Computed values

## gaseous SbF2Cl, name: chlorodifluoroantimony
binary-encounter-Bethe (BEB) theory on Hartree-Fock orbitals with an ωB97M-V threshold results
remark: not checked against measurements
total cross section for ionization by electron impact at 100 eV: 7.99 Å²
total cross section for ionization by electron impact at 200 eV: 6.68 Å²
total cross section for ionization by electron impact at 500 eV: 4.10 Å²
total cross section for ionization by electron impact at 1000 eV: 2.53 Å²

## monoclinic InGaZnO₄ (IGZO) (P2/m), N_O, with its cations ordered, on the O site with 2 Ga + 2 Zn neighbours at a mean 1.99 Å, net spin 2 μB at charge +1 and 1 μB at charge 0, in a metastable form at charge 0
hybrid DFT (HSE06) results
remark: one charge is never the lowest (negative U); such values missed their lab check
free-to-bound emission linewidth at 0 K (electron capture in charge state +1): 0.47 eV

## a-SiO₂ with 4.1 OH/nm², reaction O-H* + O-AlCl2* → (O)2AlCl* + HCl (later ligand exchange; following O-H* + AlCl3 → O-AlCl2* + HCl; the grafted Al is bonded to one O and one OH of the surface), 1.45 nm² cell
r2SCAN+rVV10 results
remark: not checked against measurements; one patch of a glass that a learned potential made
ΔE_rxn (separated products, best site found): 1.45 eV

## bare W(110), surface W atom (bonded to 10 W, and to 2 C of the adsorbate; level with the adsorbate-free surface's top heavy atom) beside the adsorbed product of the step W(CO)6 → W(CO)5* + CO*, coverage 0.88 per nm²
RPBE ΔSCF on r2SCAN+rVV10 geometries results
remark: its lab check passed, but had no case like this; the product may have lower forms
W 4f7/2 core-electron binding energy (CEBE) from EF on a scale anchored to one measured line: 31.06 eV
EB(W 4f7/2) − EB(substrate W 4f7/2): -0.33 eV

## gaseous borazine, B atom (bonded to H and 2 N; one of 3 alike), isolated molecule
PBEsol ΔSCF on r2SCAN+rVV10 geometries results
binding energy Eb of the boron 1s level with respect to the vacuum level on a scale anchored to one measured peak: 196.29 eV
B 1s chemical shift referenced to the boron atom bonded to 3 Cl in the free BCl₃ molecule: -3.69 eV

## gaseous AlMe2(OSiMe3), name: dimethyl(trimethylsiloxo)aluminium
ωB97X-D3(BJ) results
Al(center)–C(ligand) distance: 1.946 Å
Al–O distance: 1.694 Å
angle subtended at Al by two C atoms: 125 °
smallest C–Al–O bond angle: 117 °
θ_max(C–Al–O): 118 °

## O atom elimination from RuOBr₂ upon gas-phase electron capture to leave the RuBr₂⁻ anion
r2SCAN-D4//ωB97X-D3(BJ) results
remark: not checked against measurements; a ground state's spin is unsure
thermochemical threshold Eth(0 K): 2.09 eV

## an isolated pair of neutral Nb and Sn atoms, lowest electronic state found, spin-unrestricted
scalar-relativistic r2SCAN results
N↑ − N↓ at 1.4 Å separation: 3
N↑ − N↓ at 1.5 Å separation: 3
N↑ − N↓ at 1.6 Å separation: 3
N↑ − N↓ at 1.8 Å separation: 3
N↑ − N↓ at 2 Å separation: 3

## reaction of the OH⁻ ion with Si(GeH₃)₂(SiH₃)-H (a cluster model of SiGe) in water that breaks the Si-H bond, 3 further explicit waters, etchant at 1 mol/L, associative path
ωB97M-V/C-PCM//B3LYP-D4 results
remark: this method missed its lab check
ΔGRC relative to isolated reactants (T = 25 °C): 44.2 kJ/mol
activation free energy from the separated reactants to the first transition state (Si–O bond formation) at 25 °C: 43.7 kJ/mol
ΔG for forming the first intermediate, an adduct, from the separate reactants at 25 °C: 12.7 kJ/mol
ΔG‡(TS2) with respect to the separated reactants for Si–H bond scission at 25 °C: 71.6 kJ/mol
ΔG(separated reactants → Int2) at 25 °C, with the bond cleaved and a new substituent on the central atom: 58.2 kJ/mol
G(product complex) − G(separated reactants) at 25 °C: -59.2 kJ/mol

## In-doped tetragonal (P42/nmc) ZrO₂ with In on 6.25% of cation sites and compensating vacancies on 1.56% of O sites, clamped to the polar phase's (111) plane at +2% biaxial strain, in its own lowest orientation, one quasi-random Zr30In2O63 cell
DFT (PBEsol) results
remark: the same calculation in r2SCAN+rVV10 missed its lab check; the tetragonal cell is distorted, and is tetragonal only on average
tr(ε^S)/3 (static, relative): 36.6
static ε^S33 in the film frame, fourfold axis at ~55° to the film normal: 28.3
lowest principal low-frequency permittivity at constant strain, electronic plus ionic: 20.8
intermediate principal static dielectric constant (strain-clamped): 33.9
largest principal static relative permittivity ε^S: 55.0

## dissociative ionization of gaseous SiFBr₂ into SiFBr + Br⁺ + 2 e⁻ by electron impact
PBE0-D3(BJ)//ωB97X-D3(BJ) results
remark: not checked against measurements
thermochemical threshold Eth(0 K): 14.02 eV

## electron-impact cracking of ZrO(OH) gas to Zr(OH)⁺ + O + 2e⁻
r2SCAN-D4//ωB97X-D3(BJ) results
remark: not checked against measurements
thermochemical threshold Eth(0 K): 13.94 eV

## wurtzite ZnO(0001) with a bridging hydroxyl coverage of 5.6 OH/nm², reaction O-H* + GaMe3 → O-GaMe2* + CH4 (first ligand exchange), 1.08 nm² cell
ωB97M-V//r2SCAN+rVV10 results
remark: not checked against measurements; the polar slab has an unscreened field
reaction energy after desorption of the gaseous product, relative to the separated reactants: -1.95 eV
reaction energy from separated reactants to adsorbed products, before desorption: -2.16 eV
desorption energy of the gaseous product: 0.21 eV

## Ru(0001) (clean) vs. a-SiO₂ (4.1 OH nm⁻²), initial uptake of tricarbonyl(trimethylenemethane)ruthenium after the inhibitor butylphosphonic acid (100 Pa; a layer with a one-molecule gap in each cell wherever it stays), precursor at 10 Pa
transition-state theory on r2SCAN+rVV10 (no better than guessing on published processes) results
remark: this method missed its lab check on sticking probabilities; first steps on ideal surfaces, not a film's selectivity; one patch of a glass that a learned potential made; the reference surface relaxed to a lower form; the slab has a lower form; this approach missed its lab check on selectivity; uptake on Ru(0001) is rough; uptake on SiO2 may be too high
log10 of the ratio of the uptake rate on Ru(0001) to that on SiO₂ at 150 °C: -4.7
log10 of the ratio of the uptake rate on Ru(0001) to that on SiO₂ at 250 °C: -3.7

## loss of H⁺ from [Ni(NH₃)(H₂O)₅]²⁺ to form [Ni(NH₃)(OH)(H₂O)₄]⁺ in aqueous solution
PBE0-D3(BJ)/SMD//B3LYP-D4 with no outer waters and a literature proton hydration energy results
remark: the same calculation in ωB97M-V/SMD missed its lab check; the method's mean absolute error on like measurements is 4.1 log units
acid ionization constant (pK_a) at 25 °C: 13.5

## Al(C₂H₅)₂Cl surface species on a RuAl(100) slab with aluminum termination
rev-vdW-DF2 results
shortest adsorbate-surface Al-Al bond length: 2.57 Å
nearest surface Ru distance from adsorbate Al: 2.58 Å
nearest surface Al distance from adsorbate C: 2.25 Å
nearest surface Al distance from adsorbate Cl: 2.40 Å
maximum Al-C bond length within the adsorbate: 2.18 Å
r(C–C) within the adsorbate: 1.53 Å